Simulation summary

| formula | symmetry | case | method | remark | result |
|---|---|---|---|---|---|
| Cs2N3Cl | P4/mbm | - | PET-MAD-S 1.6 (machine-learned potential) | - | volume 26.2 Å^3/atom |
| Ag2GeSSe2(1 0 0) | Cmc21, No. 36 | 6.1 Å thick layer | r2SCAN | - | specific surface energy 0.17 J m-2 |
| ZrBr2Cl | Amm2, No. 38 | v_{Br}[0] (site 2 of 3), 32-atom cell, μi = μi(pure element) | WC | doubtful: it includes the strain energy of another functional's geometry | ΔEf 3.72 eV |
| PdAg3 | Pmmn, No. 59 | - | PBEsol | - | volume 16.1 Å^3/atom |
| chalcopyrite-type ZnGeP2 | - | Pt_{Ge}, on 1 of 8 sublattice sites | PET-MAD-S 1.6 (machine-learned potential) | - | ΔE_sub 0.70 eV |
| Zr2PdAl3(10-10) | P63/mmc, No. 194 | 13.9 Å thick layer | GAM | - | electronic DOS in a window of about ±0.2 eV centered on the Fermi energy 0.942 states/eV per atom |
| W3ReS4Se4 | Pmm2, No. 25 | - | r2SCAN | - | electronic DOS in a window of about ±0.4 eV centered on the Fermi energy 0.186 states/eV per atom; spin polarisation in the vicinity of the Fermi level 11.75 %; maximum site-projected spin moment 0.368 Bohr magnetons |
| CsTlSe2 | I4/mcm | - | HSE06 | - | volume 35.3 Å^3/atom |
| Cr5S8 | C2/m | - | HSE06 | not the ground state | electronic DOS in a window of about ±0.4 eV centered on the Fermi energy 0.122 states/eV per atom; spin polarisation in the vicinity of the Fermi level 87.05 %; maximum site-projected spin moment 3.017 Bohr magnetons |
| Sr2ZrO4 | Pbam, No. 55 | - | PBEsol | - | E_f -3.20 eV/atom |
| PtIn5(1 1 0) | I4/mcm, No. 140 | 10.5 Å thick layer | HSE06 | - | vacuum work function 4.01 eV |
| Hf2Ni(1 0 1) | I4/mcm, No. 140 | 10.0 Å thick layer | MS2 | - | vacuum work function 3.73 eV |